Relaxed structures from a DFT study of a Si dangling bond (backed by two Si and one Ge) near the interface of SiO2 on Si0.75Ge0.25(110) strained to Si

They can include metastable forms and reference structures, such as a clean host or a free molecule. Learned potentials proposed many of the starting structures, and made any amorphous part.

A reaction's end (Ge24H7O73Si128, charge +1), relaxed in r2SCAN:
232
Lattice="10.8886 0 0 0 11.5491 0 -0.1192 0.8476 31.2664" pbc="T T T"
Si 1.499 4.103 0.523
Si 1.487 0.328 0.602
Si 7.997 2.085 0.581
Si 6.859 4.141 0.614
Si 2.852 6.043 0.643
Si 8.039 6.164 0.575
Si 1.457 7.913 0.638
Si 2.892 2.212 0.739
Si 2.726 9.89 0.686
Si 6.625 0.201 0.831
Si 6.702 8.056 0.83
Si 8.09 9.937 0.783
H 6.628 4.148 2.151
Si 0.025 4.126 2.443
Si 0.01 0.306 2.501
Si 9.502 2.208 2.451
Si 9.504 6.03 2.46
Ge 0.024 7.96 2.571
Si 9.54 9.929 2.613
Si 4 6.109 2.689
Si 3.978 9.909 2.682
Si 5.367 0.231 2.779
Si 4.013 2.123 2.767
Ge 5.412 8.017 2.796
Ge 5.214 4.128 3.104
Si 1.233 0.269 4.545
Si 8.155 2.189 4.466
Si 1.279 4.164 4.485
Si 8.196 6.056 4.494
Si 6.783 0.286 4.626
Si 2.663 6.051 4.614
Si 1.296 7.954 4.616
Ge 2.649 9.907 4.637
Ge 8.193 9.908 4.601
Ge 2.606 2.203 4.661
Si 6.823 7.957 4.683
Si 6.875 4.132 4.778
Si 10.85 0.248 6.516
Ge 9.465 2.174 6.485
Ge -0.021 4.153 6.497
Si 4.075 6.052 6.521
Si 9.494 6.089 6.47
Si 5.456 0.257 6.569
Ge 4.071 2.204 6.61
Si 5.452 4.148 6.637
Si 5.431 7.977 6.581
Si 10.861 7.981 6.557
Si 4.076 9.902 6.569
Si 9.511 9.893 6.584
Ge 8.123 6.065 8.434
Ge 1.337 0.268 8.482
Si 6.788 0.267 8.499
Si 2.692 2.22 8.546
Si 8.123 2.189 8.478
Si 1.33 4.109 8.487
Si 6.779 4.105 8.547
Ge 2.708 6.054 8.488
Si 1.33 7.999 8.488
Si 6.747 8.008 8.533
Si 2.732 9.876 8.508
Si 8.144 9.9 8.503
Si 9.487 2.188 10.403
Si -0.017 4.088 10.417
Si 4.072 6.088 10.443
Ge 9.541 6.064 10.412
Si 0.012 8.022 10.444
Si 9.508 9.901 10.423
Si -0.04 11.819 10.45
Si 4.008 2.202 10.478
Ge 5.409 4.126 10.495
Si 5.425 7.989 10.486
Si 4.031 9.864 10.476
Ge 5.402 11.815 10.454
Si 8.13 2.192 12.331
Si 2.674 2.187 12.406
Si 1.316 4.103 12.359
Si 6.781 4.094 12.439
Ge 2.672 6.066 12.365
Ge 8.13 6.054 12.397
Si 1.305 8.021 12.419
Si 6.741 7.993 12.442
Si 2.704 9.901 12.425
Ge 8.157 9.9 12.395
Si 1.341 11.805 12.37
Si 6.773 11.835 12.41
Si 4.053 2.172 14.316
Ge 9.518 2.217 14.262
Si 0.004 4.152 14.303
Ge 4.097 6.067 14.342
Si 9.527 6.064 14.32
Si 5.414 11.826 14.33
Si 5.421 4.073 14.352
Si -0.031 7.981 14.366
Si 5.422 8.034 14.399
Si 4.028 9.92 14.396
Si 9.484 9.866 14.382
Ge 0.012 11.782 14.358
Si 1.452 4.099 16.161
Ge 8.076 6.053 16.21
Si 2.772 2.168 16.273
Ge 8.198 2.193 16.28
Si 6.737 4.091 16.286
Si 2.722 6.035 16.273
Si 8.077 9.91 16.267
Si 1.349 11.848 16.347
Si 6.753 11.828 16.26
Ge 1.303 7.973 16.375
Si 6.692 8.019 16.389
Si 2.707 9.923 16.383
Si 0.185 4.195 18.08
Si 9.514 5.941 18.069
Si 4.106 2.18 18.226
Si 9.664 2.324 18.191
Si 4.029 5.994 18.212
Si 9.409 9.968 18.178
Si 5.448 11.8 18.217
Si 5.435 4.109 18.256
Si 10.663 7.974 18.265
Si -0.037 11.81 18.276
Si 5.289 7.946 18.362
Si 4.003 9.973 18.383
H 3.179 2.163 19.399
O 8.616 2.75 19.392
O 8.593 5.504 19.371
O 1.046 4.341 19.495
O 6.436 11.741 19.535
O 6.377 4.108 19.617
O 3.089 6.011 19.563
O 8.519 10.099 19.565
O 0.856 11.58 19.641
O 6.11 7.68 19.787
O 3.129 10.267 19.761
Si 7.958 4.127 19.949
Si 1.909 5.346 20.436
Si 0.28 7.928 20.548
Si 7.422 10.866 20.466
Si 1.781 10.647 20.592
O 1.002 6.546 21.028
O 1.086 9.254 21.025
H 9.843 7.974 21.195
Si 6.111 8.196 21.315
O 6.639 9.726 21.308
O 8.276 4.121 21.508
O 8.09 11.898 21.513
O 2.522 4.515 21.666
O 4.63 8.214 21.987
O 1.995 11.469 21.957
O 6.996 7.219 22.281
O 3.135 2.111 22.6
O 4.978 4.004 22.582
Si 3.383 3.704 22.735
Si 7.715 0.844 23.005
O 6.623 2.026 23.014
Si 8.747 4.606 22.954
O 9.203 6.169 23.01
Si 2.117 0.988 23.16
O 9.996 3.731 23.458
Si 8.114 7.286 23.465
O 0.739 1.698 23.631
Si 6.106 3.429 23.609
Si 4.452 8.341 23.592
O 8.427 8.88 23.646
O 9.056 1.283 23.764
O 7.397 4.382 23.846
O 7.034 11.18 23.795
O 3.206 9.277 23.971
Si 10.238 2.292 24.166
O 4.135 6.868 24.21
O 5.825 8.934 24.232
O 2.951 4.082 24.262
Si 7.235 9.718 24.401
O 2.704 11.782 24.475
H 0.383 9.214 24.716
O 0.79 10.075 24.828
O 7.836 6.866 25.03
Si 2.389 10.267 24.96
O 5.356 3.286 25.051
Si 3.907 3.819 25.55
Si 3.627 6.709 25.742
O 10.145 2.523 25.781
O 2.023 6.979 25.845
O 7.589 9.915 25.971
O 10.3 7.2 26.121
Si 8.836 6.485 26.243
O 9.137 4.899 26.282
O 4.013 5.247 26.319
H 6.697 0.72 26.477
O 3.256 2.705 26.508
O 2.861 10.018 26.5
O 4.394 7.853 26.579
Si 9.489 3.458 26.919
Si 0.82 7.055 26.916
Si 6.772 10.899 26.982
O 5.303 10.3 27.187
Si 4.077 9.283 27.267
O 8.114 2.889 27.584
O 8.129 6.975 27.609
O 1.383 1.318 27.789
Si 2.654 2.297 27.932
O 0.877 5.765 27.867
O 1.033 8.307 27.904
O 10.475 3.591 28.203
O 7.476 10.888 28.443
O 9.864 12.046 28.534
O 2.176 3.637 28.721
O 9.689 9.44 28.681
O 3.759 1.511 28.824
Si 0.794 4.473 28.805
O 3.864 8.887 28.833
Si 0.537 12.139 28.95
Si 7.491 3.357 28.994
Si 7.463 6.579 29.003
Si 0.359 9.195 29.049
O 5.956 2.882 29.093
O 5.944 7.138 29.105
O 1.11 10.631 29.135
Si 8.937 10.822 29.071
O 7.441 4.968 29.155
Si 4.77 7.994 29.832
Si 4.814 2.083 29.898
O 8.382 7.124 30.243
O 8.364 2.795 30.26
O 0.65 1.348 30.384
O 0.541 4.88 30.356
O 0.459 8.532 30.524
O 3.789 6.976 30.635
O 8.879 10.903 30.685
O 5.519 0.914 30.766
H 3.557 10.755 30.817
O 4.012 3.067 30.906
O 5.501 9.009 30.859
H 5.403 5.043 31.261

A reaction's end (Ge24H7O73Si128, charge +1), relaxed in r2SCAN:
232
Lattice="10.8886 0 0 0 11.5491 0 -0.1192 0.8476 31.2664" pbc="T T T"
Si 1.518 4.12 0.521
Si 1.508 0.345 0.588
Si 7.959 2.106 0.601
Si 7.985 6.123 0.605
Si 1.466 7.911 0.636
Si 2.922 2.231 0.741
Si 2.881 6.057 0.687
Si 2.729 9.892 0.688
Si 6.706 8.076 0.833
Si 8.105 9.945 0.797
Si 6.62 0.192 0.857
Si 6.91 4.123 1.07
Si 0.035 4.132 2.44
Si 0.025 0.314 2.488
Si 9.498 2.225 2.473
Si 9.498 6.025 2.488
Ge 0.026 7.961 2.563
Si 9.556 9.941 2.618
Si 4.025 6.073 2.724
Si 3.99 9.912 2.678
Si 5.357 0.25 2.795
Si 4.035 2.167 2.777
Ge 5.38 4.119 2.814
Ge 5.408 8 2.797
Si 1.24 0.286 4.536
Si 8.161 2.193 4.476
Si 1.285 4.168 4.491
Si 8.203 6.053 4.508
Si 6.788 0.29 4.629
Ge 2.619 2.209 4.649
Si 2.674 6.049 4.619
Si 1.301 7.949 4.611
Ge 2.651 9.904 4.626
Ge 8.198 9.912 4.6
Si 6.873 4.135 4.685
Si 6.829 7.96 4.676
Si 10.859 0.25 6.508
Ge 9.471 2.179 6.49
Ge -0.017 4.157 6.497
Si 4.079 6.052 6.522
Si 9.499 6.095 6.481
Si 5.459 0.262 6.569
Ge 4.076 2.212 6.598
Si 5.463 4.15 6.566
Si -0.022 7.985 6.553
Si 5.436 7.978 6.575
Si 4.08 9.907 6.564
Si 9.517 9.898 6.582
Ge 8.124 6.069 8.435
Ge 1.344 0.275 8.477
Si 6.791 0.271 8.498
Si 2.701 2.227 8.537
Si 8.126 2.194 8.475
Si 1.335 4.114 8.487
Si 6.779 4.109 8.501
Ge 2.715 6.058 8.488
Si 1.337 8.002 8.484
Si 6.749 8.015 8.53
Si 2.737 9.88 8.504
Si 8.149 9.905 8.501
Si 9.489 2.194 10.401
Si -0.013 4.093 10.415
Si 4.077 6.092 10.442
Ge 9.543 6.069 10.412
Si 0.016 8.026 10.439
Si 9.513 9.907 10.421
Si -0.035 11.826 10.444
Si 4.012 2.208 10.472
Ge 5.416 4.131 10.465
Si 5.429 7.994 10.484
Si 4.035 9.87 10.474
Ge 5.405 11.821 10.452
Si 8.133 2.197 12.33
Si 2.678 2.193 12.401
Si 1.319 4.108 12.357
Si 6.783 4.099 12.421
Ge 2.677 6.07 12.364
Ge 8.133 6.059 12.396
Si 1.309 8.025 12.414
Si 6.744 7.999 12.441
Si 2.706 9.906 12.423
Ge 8.162 9.905 12.393
Si 1.343 11.812 12.367
Si 6.777 11.84 12.409
Si 4.056 2.176 14.311
Ge 9.519 2.222 14.263
Si 5.424 4.077 14.339
Si 0.007 4.156 14.303
Ge 4.101 6.071 14.343
Si 9.53 6.068 14.319
Si 5.418 11.83 14.329
Si -0.028 7.985 14.362
Si 5.425 8.038 14.4
Si 4.031 9.925 14.395
Si 9.487 9.871 14.382
Ge 0.015 11.787 14.357
Si 1.456 4.102 16.16
Ge 8.076 6.057 16.208
Si 2.777 2.171 16.27
Ge 8.199 2.196 16.282
Si 6.738 4.094 16.277
Si 2.726 6.038 16.274
Si 8.079 9.913 16.267
Si 6.754 11.831 16.262
Si 1.352 11.852 16.346
Ge 1.307 7.976 16.372
Si 6.693 8.023 16.393
Si 2.71 9.927 16.384
Si 0.187 4.195 18.078
Si 9.517 5.942 18.065
Si 4.11 2.182 18.225
Si 9.665 2.327 18.193
Si 5.438 4.112 18.25
Si 4.031 5.994 18.216
Si 9.412 9.97 18.177
Si 5.452 11.801 18.222
Si 10.665 7.975 18.259
Si -0.034 11.813 18.276
Si 5.289 7.948 18.37
Si 4.003 9.976 18.388
H 3.181 2.169 19.395
O 8.624 2.756 19.399
O 8.596 5.509 19.368
O 1.047 4.338 19.493
O 6.442 11.743 19.538
O 6.382 4.111 19.61
O 3.096 5.999 19.57
O 8.525 10.102 19.564
O 0.855 11.583 19.644
O 6.107 7.682 19.798
O 3.124 10.268 19.764
Si 7.962 4.133 19.95
Si 1.908 5.34 20.438
Si 0.275 7.923 20.542
Si 7.431 10.868 20.468
Si 1.775 10.644 20.595
O 1.001 6.544 21.023
O 1.077 9.25 21.019
H 9.836 7.961 21.186
Si 6.109 8.204 21.324
O 6.65 9.729 21.312
O 8.273 4.137 21.51
O 8.101 11.897 21.516
O 2.508 4.51 21.675
O 4.623 8.241 21.987
O 1.98 11.454 21.968
O 6.978 7.225 22.302
O 3.127 2.096 22.583
O 4.964 3.998 22.585
Si 3.371 3.687 22.736
Si 7.718 0.848 23.005
O 6.625 2.029 22.997
Si 8.736 4.612 22.961
O 9.187 6.176 23.03
Si 2.108 0.983 23.162
O 9.987 3.738 23.464
Si 8.095 7.288 23.49
O 0.733 1.703 23.629
Si 6.098 3.423 23.605
Si 4.441 8.36 23.592
O 8.413 8.881 23.669
O 9.052 1.291 23.775
O 7.383 4.383 23.846
O 7.032 11.188 23.797
O 3.19 9.286 23.977
Si 10.236 2.301 24.172
O 4.128 6.881 24.2
O 5.808 8.954 24.244
O 2.935 4.038 24.269
Si 7.223 9.73 24.415
O 2.696 11.79 24.484
H 0.379 9.225 24.723
O 0.781 10.086 24.852
O 5.349 3.261 25.046
Si 2.383 10.275 24.975
O 7.815 6.866 25.055
Si 3.904 3.798 25.551
Si 3.618 6.709 25.728
O 10.155 2.534 25.787
O 2.014 6.973 25.831
O 7.571 9.929 25.984
O 10.297 7.166 26.107
O 9.091 4.886 26.302
O 4.016 5.243 26.282
Si 8.823 6.479 26.262
O 2.863 10.018 26.511
H 6.636 12.263 26.499
O 3.279 2.707 26.552
O 4.376 7.84 26.591
Si 9.478 3.449 26.932
Si 0.815 7.039 26.907
Si 6.749 10.897 27.007
O 5.298 10.267 27.243
Si 4.06 9.264 27.291
O 8.128 2.833 27.601
O 8.168 7.001 27.643
O 1.383 1.3 27.777
O 0.899 5.752 27.859
O 1.01 8.299 27.89
Si 2.645 2.286 27.958
O 10.456 3.605 28.219
O 7.475 10.9 28.457
O 9.868 12.037 28.533
H 4.469 5.111 28.557
O 9.677 9.43 28.713
O 2.14 3.606 28.755
Si 0.782 4.476 28.816
O 3.72 1.499 28.887
O 3.828 8.862 28.856
Si 0.542 12.124 28.944
Si 7.465 3.354 28.977
O 7.309 4.953 28.995
Si 7.443 6.552 28.997
O 5.976 2.764 29.079
O 5.975 7.221 29.107
Si 0.355 9.181 29.05
O 1.109 10.615 29.131
Si 8.936 10.823 29.08
H 4.289 5.008 29.266
Si 4.811 2.063 29.928
Si 4.787 8.026 29.859
O 8.344 2.921 30.293
O 8.36 6.964 30.292
O 0.659 1.338 30.376
O 0.545 4.908 30.363
O 0.478 8.512 30.519
O 3.875 6.996 30.726
O 8.88 10.927 30.694
O 5.485 0.891 30.818
H 3.548 10.753 30.811
O 4.074 3.112 30.931
O 5.521 9.074 30.854

A reaction's end (Ge24H7O73Si128, charge +1), relaxed in r2SCAN:
232
Lattice="10.8886 0 0 0 11.5491 0 -0.1192 0.8476 31.2664" pbc="T T T"
Si 1.516 4.107 0.52
Si 1.513 0.319 0.597
Si 8.144 1.879 0.629
Si 7.995 6.208 0.607
Si 1.458 7.907 0.624
Si 2.862 6.051 0.681
Si 2.735 9.879 0.678
Si 2.899 2.21 0.753
Si 6.692 8.115 0.817
Si 8.103 9.966 0.8
Si 6.579 0.176 0.856
Si 6.492 4.446 0.868
H 7.616 3.361 1.001
Si 0.035 4.129 2.433
Si 0.075 0.256 2.522
Si 9.595 2.154 2.504
Si 9.49 6.023 2.464
Ge 0.029 7.941 2.559
Si 9.555 9.918 2.623
Si 3.976 6.098 2.738
Si 3.975 9.916 2.684
Si 5.332 0.265 2.8
Si 4.014 2.185 2.78
Ge 5.393 8.015 2.783
Ge 5.323 4.155 2.865
Si 8.16 2.188 4.456
Si 1.276 4.166 4.491
Si 8.199 6.056 4.492
Si 1.263 0.26 4.571
Si 6.788 0.286 4.619
Si 6.865 4.138 4.649
Si 2.645 6.062 4.637
Si 1.284 7.955 4.621
Ge 2.658 9.894 4.647
Ge 8.191 9.904 4.6
Ge 2.609 2.207 4.657
Si 6.821 7.954 4.664
Si 10.849 0.247 6.518
Ge 9.464 2.174 6.48
Ge -0.026 4.155 6.497
Si 4.083 6.044 6.516
Si 9.492 6.093 6.469
Si 5.457 0.259 6.563
Ge 4.079 2.212 6.596
Si 5.475 4.144 6.555
Si 5.439 7.97 6.573
Si 10.853 7.988 6.559
Si 4.089 9.894 6.571
Si 9.505 9.896 6.588
Ge 8.124 6.063 8.431
Ge 1.343 0.27 8.478
Si 6.787 0.268 8.495
Si 2.7 2.223 8.536
Si 8.122 2.191 8.47
Si 1.334 4.109 8.482
Si 6.775 4.105 8.496
Ge 2.717 6.051 8.483
Si 1.337 7.997 8.481
Si 6.75 8.005 8.528
Si 2.736 9.876 8.504
Si 8.14 9.902 8.504
Si 9.489 2.189 10.395
Si -0.012 4.087 10.412
Si 4.075 6.086 10.439
Ge 9.544 6.063 10.405
Si 0.017 8.02 10.436
Si 9.513 9.901 10.418
Si -0.035 11.821 10.445
Si 4.01 2.204 10.471
Ge 5.415 4.126 10.463
Si 5.427 7.988 10.48
Si 4.034 9.865 10.473
Ge 5.402 11.818 10.45
Si 8.133 2.193 12.325
Si 2.678 2.189 12.401
Si 1.319 4.103 12.355
Si 6.783 4.095 12.417
Ge 2.676 6.066 12.361
Ge 8.134 6.055 12.39
Si 1.308 8.021 12.413
Si 6.744 7.994 12.437
Si 2.706 9.902 12.422
Ge 8.162 9.9 12.391
Si 1.344 11.807 12.366
Si 6.777 11.836 12.405
Si 4.057 2.173 14.309
Ge 9.52 2.218 14.258
Si 5.426 4.074 14.337
Si 0.007 4.153 14.3
Ge 4.101 6.068 14.338
Si 9.53 6.065 14.313
Si 5.419 11.827 14.326
Si -0.028 7.982 14.361
Si 5.426 8.035 14.396
Si 4.032 9.922 14.393
Si 9.487 9.867 14.379
Ge 0.015 11.783 14.356
Si 1.457 4.1 16.156
Ge 8.078 6.056 16.203
Si 2.777 2.169 16.268
Ge 8.2 2.194 16.277
Si 6.74 4.093 16.275
Si 2.728 6.036 16.27
Si 8.08 9.911 16.265
Si 1.353 11.85 16.345
Si 6.755 11.829 16.259
Ge 1.308 7.974 16.369
Si 6.694 8.021 16.39
Si 2.711 9.925 16.381
Si 0.187 4.196 18.073
Si 9.518 5.944 18.06
Si 4.111 2.182 18.222
Si 9.666 2.327 18.188
Si 5.44 4.111 18.248
Si 4.034 5.994 18.21
Si 9.412 9.97 18.177
Si 5.452 11.801 18.217
Si 10.668 7.976 18.259
Si -0.034 11.812 18.275
Si 5.29 7.948 18.367
Si 4.004 9.976 18.385
H 3.183 2.168 19.393
O 8.624 2.755 19.394
O 8.596 5.51 19.363
O 1.045 4.342 19.489
O 6.441 11.742 19.536
O 6.383 4.111 19.609
O 3.096 6.003 19.563
O 8.522 10.099 19.564
O 0.856 11.584 19.643
O 6.106 7.682 19.797
O 3.128 10.27 19.764
Si 7.964 4.133 19.944
Si 1.91 5.343 20.432
Si 0.281 7.926 20.542
Si 7.428 10.867 20.466
Si 1.779 10.648 20.594
O 1.008 6.546 21.024
O 1.082 9.255 21.023
H 9.844 7.964 21.189
Si 6.108 8.203 21.322
O 6.645 9.729 21.312
O 8.283 4.138 21.504
O 8.099 11.898 21.513
O 2.514 4.507 21.663
O 4.624 8.23 21.99
O 1.987 11.464 21.965
O 6.983 7.228 22.3
O 3.135 2.104 22.603
O 4.973 4.002 22.575
Si 3.379 3.698 22.731
Si 7.719 0.849 23.002
O 6.627 2.031 23.001
Si 8.745 4.616 22.953
O 9.193 6.181 23.026
Si 2.114 0.985 23.166
O 9.995 3.742 23.461
Si 8.097 7.289 23.489
O 0.739 1.704 23.636
Si 6.105 3.431 23.599
Si 4.441 8.349 23.595
O 8.412 8.881 23.68
O 9.056 1.294 23.766
O 7.393 4.386 23.838
O 7.035 11.189 23.796
O 3.186 9.273 23.976
Si 10.238 2.304 24.167
O 4.133 6.871 24.208
O 5.805 8.956 24.244
O 2.949 4.077 24.259
Si 7.218 9.733 24.417
O 2.699 11.781 24.484
H 0.387 9.221 24.67
O 0.784 10.072 24.865
O 5.358 3.285 25.043
O 7.812 6.856 25.05
Si 2.385 10.266 24.974
Si 3.909 3.816 25.544
Si 3.623 6.706 25.739
O 10.149 2.538 25.782
O 2.021 6.983 25.843
O 7.554 9.94 25.989
O 10.294 7.154 26.095
O 9.072 4.885 26.332
O 4.01 5.243 26.314
Si 8.816 6.48 26.263
O 3.27 2.7 26.509
O 2.873 10.018 26.51
H 6.574 12.263 26.472
O 4.393 7.844 26.581
Si 9.484 3.444 26.938
Si 0.808 7.052 26.904
Si 6.729 10.91 27.006
Si 4.059 9.254 27.297
O 5.301 10.253 27.296
O 8.148 2.805 27.626
O 8.157 7.04 27.63
O 1.396 1.321 27.79
Si 2.665 2.303 27.932
O 0.891 5.775 27.871
O 0.981 8.321 27.878
O 10.488 3.596 28.207
O 7.477 10.966 28.443
O 9.878 12.07 28.532
O 2.189 3.644 28.719
O 9.659 9.466 28.716
O 3.764 1.514 28.831
Si 0.806 4.481 28.804
O 3.807 8.817 28.851
Si 0.55 12.143 28.95
Si 7.492 3.363 28.989
O 7.44 4.961 28.982
Si 7.459 6.565 28.989
Si 0.337 9.203 29.045
O 5.976 2.853 29.122
O 5.946 7.138 29.104
O 1.106 10.629 29.127
Si 8.931 10.868 29.075
Si 4.781 7.991 29.847
Si 4.812 2.075 29.912
O 8.365 2.911 30.313
O 8.353 7.021 30.284
O 0.655 1.345 30.389
O 0.555 4.886 30.356
O 0.454 8.529 30.513
O 3.878 6.968 30.732
O 8.865 10.985 30.689
O 5.505 0.894 30.778
O 5.53 9.058 30.811
H 3.57 10.73 30.813
O 4.027 3.067 30.922
H 5.664 4.882 30.913

A reaction's end (Ge24H7O73Si128, charge +1), relaxed in r2SCAN:
232
Lattice="10.8886 0 0 0 11.5491 0 -0.1192 0.8476 31.2664" pbc="T T T"
Si 1.514 4.104 0.518
Si 1.499 0.334 0.586
Si 7.957 2.067 0.6
Si 8.172 6.349 0.616
Si 1.469 7.924 0.633
Si 2.854 6.051 0.656
Si 2.737 9.896 0.675
Si 2.91 2.211 0.755
Si 6.463 3.848 0.848
Si 6.675 8.101 0.826
Si 8.103 9.946 0.8
Si 6.612 0.172 0.856
H 7.527 4.971 1.141
Si 9.49 2.218 2.448
Si 0.04 4.122 2.436
Si 0.019 0.326 2.487
Si 9.595 6.079 2.501
Ge 0.084 8.009 2.59
Si 9.557 9.944 2.621
Si 3.998 6.056 2.698
Si 3.98 9.901 2.679
Si 5.341 0.242 2.791
Si 3.978 2.136 2.81
Ge 5.389 7.985 2.795
Ge 5.304 4.088 2.861
Si 1.22 0.265 4.548
Si 8.16 2.192 4.459
Si 1.279 4.163 4.493
Si 8.2 6.056 4.476
Si 6.783 0.291 4.62
Si 6.86 4.128 4.636
Si 2.665 6.051 4.61
Si 1.32 7.962 4.64
Ge 2.657 9.917 4.64
Ge 8.191 9.913 4.598
Ge 2.583 2.19 4.682
Si 6.829 7.957 4.665
Si 10.841 0.241 6.516
Ge 9.464 2.173 6.479
Ge -0.025 4.154 6.497
Si 5.476 4.151 6.548
Si 4.083 6.045 6.506
Si 9.491 6.089 6.462
Si 5.463 0.264 6.568
Ge 4.08 2.213 6.6
Si 5.434 7.976 6.566
Si 10.857 7.983 6.558
Si 4.088 9.909 6.567
Si 9.503 9.889 6.587
Ge 8.121 6.065 8.424
Ge 1.344 0.27 8.472
Si 6.791 0.27 8.498
Si 2.701 2.224 8.537
Si 8.125 2.193 8.47
Si 1.334 4.11 8.482
Si 6.775 4.104 8.491
Ge 2.718 6.052 8.476
Si 1.336 7.997 8.482
Si 6.745 8.007 8.525
Si 2.736 9.877 8.501
Si 8.139 9.899 8.504
Si 9.49 2.19 10.395
Si -0.012 4.088 10.412
Si 4.075 6.086 10.435
Ge 9.543 6.064 10.402
Si 0.017 8.02 10.438
Si 9.513 9.901 10.417
Si -0.035 11.821 10.441
Si 4.011 2.204 10.472
Ge 5.415 4.126 10.459
Si 5.426 7.987 10.479
Si 4.034 9.865 10.471
Ge 5.403 11.817 10.451
Si 8.134 2.193 12.325
Si 2.678 2.188 12.401
Si 1.319 4.103 12.356
Si 6.783 4.094 12.414
Ge 2.677 6.064 12.36
Ge 8.134 6.054 12.388
Si 1.309 8.02 12.413
Si 6.744 7.993 12.435
Si 2.707 9.901 12.421
Ge 8.162 9.899 12.391
Si 1.344 11.806 12.363
Si 6.777 11.835 12.406
Si 4.057 2.172 14.309
Ge 9.52 2.217 14.26
Si 5.426 4.072 14.335
Si 0.008 4.152 14.302
Ge 4.101 6.066 14.339
Si 9.53 6.063 14.313
Si 5.42 11.825 14.328
Si -0.028 7.98 14.361
Si 5.427 8.033 14.396
Si 4.033 9.92 14.392
Si 9.487 9.865 14.38
Ge 0.015 11.781 14.354
Si 1.456 4.098 16.162
Ge 8.081 6.052 16.204
Si 2.777 2.167 16.267
Ge 8.203 2.193 16.28
Si 6.741 4.09 16.273
Si 2.728 6.034 16.273
Si 8.081 9.908 16.267
Si 1.353 11.847 16.343
Si 6.757 11.827 16.26
Ge 1.307 7.971 16.371
Si 6.696 8.017 16.39
Si 2.711 9.921 16.38
Si 0.192 4.194 18.083
Si 9.52 5.94 18.064
Si 4.11 2.177 18.221
Si 9.668 2.326 18.193
Si 5.44 4.105 18.244
Si 4.035 5.988 18.214
Si 9.412 9.968 18.179
Si 5.452 11.796 18.218
Si 10.668 7.974 18.261
Si -0.033 11.81 18.273
Si 5.293 7.942 18.368
Si 4.006 9.969 18.382
H 3.181 2.164 19.391
O 8.628 2.753 19.401
O 8.595 5.507 19.365
O 1.05 4.338 19.501
O 6.437 11.736 19.539
O 6.382 4.104 19.606
O 3.104 5.991 19.572
O 8.524 10.101 19.567
O 0.86 11.581 19.639
O 6.112 7.677 19.797
O 3.128 10.26 19.76
Si 7.961 4.13 19.947
Si 1.915 5.34 20.443
Si 0.283 7.925 20.543
Si 7.426 10.864 20.469
Si 1.781 10.645 20.59
O 1.013 6.548 21.026
O 1.08 9.255 21.024
H 9.846 7.96 21.192
Si 6.113 8.195 21.323
O 6.648 9.722 21.315
O 8.266 4.14 21.509
O 8.092 11.898 21.518
O 2.514 4.516 21.687
O 4.628 8.218 21.989
O 1.996 11.464 21.956
O 6.987 7.22 22.302
O 3.136 2.107 22.603
O 4.973 4.006 22.598
Si 3.379 3.699 22.751
Si 7.715 0.847 23.008
O 6.624 2.03 23.014
Si 8.742 4.612 22.956
O 9.196 6.175 23.032
Si 2.115 0.985 23.158
O 9.994 3.734 23.45
Si 8.102 7.285 23.492
O 0.735 1.699 23.623
Si 6.106 3.43 23.617
Si 4.444 8.343 23.593
O 8.417 8.878 23.672
O 9.053 1.288 23.772
O 7.03 11.184 23.798
O 7.396 4.383 23.852
O 3.192 9.274 23.968
Si 10.239 2.299 24.162
O 4.13 6.868 24.213
O 5.811 8.944 24.24
O 2.95 4.058 24.285
Si 7.223 9.725 24.412
O 2.695 11.78 24.477
H 0.378 9.213 24.673
O 0.778 10.07 24.832
Si 2.378 10.264 24.958
O 5.363 3.283 25.063
O 7.822 6.862 25.059
Si 3.916 3.811 25.57
Si 3.627 6.708 25.746
O 10.161 2.541 25.776
O 2.024 6.983 25.856
O 7.567 9.927 25.983
O 10.299 7.168 26.115
O 9.088 4.889 26.33
O 4.016 5.248 26.325
Si 8.825 6.483 26.272
H 6.653 0.727 26.477
O 2.85 10.011 26.498
O 3.291 2.702 26.553
O 4.397 7.854 26.58
Si 9.484 3.441 26.931
Si 0.814 7.045 26.92
Si 6.748 10.911 26.99
O 5.286 10.302 27.217
Si 4.064 9.279 27.27
O 8.14 2.798 27.593
O 8.165 7.028 27.648
O 1.383 1.319 27.787
O 0.885 5.755 27.869
O 1.001 8.297 27.914
Si 2.652 2.297 27.96
O 10.475 3.585 28.211
O 7.463 10.914 28.447
O 9.863 12.045 28.526
O 2.174 3.635 28.749
O 9.661 9.439 28.71
Si 0.789 4.471 28.815
O 3.838 8.873 28.833
O 3.717 1.503 28.896
O 7.371 4.935 28.934
Si 0.535 12.135 28.943
Si 7.471 3.334 28.96
Si 7.432 6.53 28.98
O 5.953 2.81 29.078
O 5.946 7.155 29.103
Si 0.337 9.194 29.058
O 1.099 10.624 29.126
Si 8.924 10.838 29.073
Si 4.763 8 29.831
Si 4.818 2.057 29.929
O 8.332 2.893 30.282
O 8.34 6.916 30.303
O 0.643 1.343 30.378
O 0.535 4.886 30.363
O 0.431 8.543 30.54
O 3.809 6.981 30.658
O 8.865 10.934 30.687
O 5.512 0.875 30.786
O 5.507 9.033 30.835
H 3.566 10.759 30.807
H 5.675 5.244 30.924
O 4.095 3.084 30.971
